Computed values

According to r2SCAN, copper bismuth oxide (Bi2CuO4) in I4cm, no. 108 has a formation energy from the elements of -1.07 eV per atom.

At the r2SCAN level, Sr3Os2O10 in C2/m, no. 12 shows an energy above the hull (EAH) of 0.0 meV/atom, a cohesive energy Ec of 5.36 eV per atom, a D_calc of 6.43 g/cm³ and an E_form (SOC) of -2.019 eV per atom.

At the r2SCAN level, Ba2LaRh9 in R-3m, no. 166 shows a spectral width of the indefinite-permittivity range of 0.00 eV and an avg. Im ε_inter for λ from 800 to 2500 nm of 52.

According to r2SCAN, BaIn3Al in I4mm, no. 107 has a real part of the relative permittivity at 633 nm of 0.56 and an ε2 at 633 nm of 28.

At the r2SCAN+U level, titanium monoxide (TiO) in P1, no. 1 shows a C44 of 105 GPa, a C55 of 97.2 GPa, a C66 of 114 GPa, a C14 of 9.5 GPa, a C15 of 22.1 GPa and a C16 of 16.6 GPa.

At the r2SCAN level, Ag5SbS4 in Cmc21 shows a bulk modulus B of 37.1 GPa.

At the r2SCAN level, SrGa2Si2 in I4/mmm, no. 139 shows a bare conduction-electron plasma energy Ep of 6.38 eV, a minimum principal-axis bare plasma energy ħω_p,min of 2.60 eV, a position of the lowest plasmon resonance of 13.80 eV, an αs (opaque sample) of 39 %, a T_vis of a 10 nm film of 23 % and a spectral width of the indefinite-permittivity range of 0.37 eV.

According to r2SCAN+rVV10, kagome potassium vanadium antimonide has a per-atom electron population of the occupied Sb(5p) states of 3.5 and an EF-referenced center of mass of the occupied Sb 5p partial DOS of -3.27 eV.

According to r2SCAN, lanthanum oxyfluoride (LaOF) in Pnma, no. 62 has a band-gap shift per unit pressure of 21.2 meV/GPa, a calculated V(dE_g/dV) of -2.63 eV, a calculated volume deformation potential of the minimum direct band gap of -2.64 eV and a bulk modulus B of 124 GPa.

According to r2SCAN, Zr5Pb3Ge in P63/mcm has an average atomic basin volume of zirconium from Bader analysis of 17.2 Å3, an average atomic basin volume of lead from Bader analysis of 30.5 Å3 and an average atomic basin volume of germanium from Bader analysis of 22.4 Å3.

At the r2SCAN+U level, Gd4Mo4O11 in Pbam, no. 55 shows an electron effective mass me* along the c direction of 1.4 m_0.

According to r2SCAN+U, V2O3(OH) in Pm, no. 6 has a formation energy from the elements of -2.19 eV per atom.